## zincblende ZnS(110) surface with one H2S adsorbed per surface Zn atom and 1/3 of the molecules dissociated to SH + H, band of the antisymmetric S-H stretch of hydrogen-bonded SH2 bonded to Zn (one mode per cell) at the reacting site after the step S-H* + MoO2Cl2 → S-MoO2Cl* + HCl, 1.2 nm² supercell
r2SCAN+rVV10 results
remark: not checked against measurements; the product may have lower forms
infrared intensity (per cell, field normal to the surface): 16 km/mol